DFT results

InGaZnO$_{4}$ (amorphous, quench rate = 270 K/ps), Ga atom (bonded to 4 O at 1.78 to 1.94 Å), defect-free, quenched sample 3 | HSE06 on r2SCAN geometries (remark: such values missed their lab check; a learned potential made the glass) | ⁷¹Ga QCC (C_Q): -26.2 MHz